Simulation summary

r2SCAN+rVV10 gives Zn4N (Pm-3m) a cell volume per atom of 13.7 A^3/atom.
r2SCAN predicts that Ga$_{3}$AlBAs$_{5}$ (R3m) has a cell volume per atom of 21.0 A^3/atom.
r2SCAN+SOC predicts that Ta$_{2}$CSi (Pmn2$_{1}$) has a ΔE$_{f}$ of -0.41 eV atom⁻¹.
optPBE-vdW predicts that BaAuAgGe$_{2}$ (F222) has a density of states N(E) averaged over approximately E$_{F}$ ± 0.4 eV of 0.405 states/eV per atom.